According to DFT (r2SCAN), Na4Ce3SnS8 (R-3m) has a current spin polarisation P of 8 %.
According to DFT (r2SCAN), Ce4O4Se3 (Amm2) has a current spin polarisation P of 37 %.
According to r²SCAN+rVV10, Rb2U2SnSe6 (C2/m) has a current spin polarisation P of 100 %.
According to r²SCAN+rVV10, Rb2Pa2PuSe6 (C2/m) has a current spin polarisation P of 100 %.
At the r²SCAN+U level, hexavanadium tridecaoxide (Cm) shows a current spin polarisation P of 100 %.
At the DFT (r2SCAN) level, Na4Pd3IrO8 (C2/m) shows a current spin polarisation P of -100 %.
According to r²SCAN+rVV10, ordered Cs1.5Na0.5US3 (C2/m) has a current spin polarisation P of 100 %.
According to r²SCAN+U, FeTiO4 (I-4m2) has a current spin polarisation P of 100 %.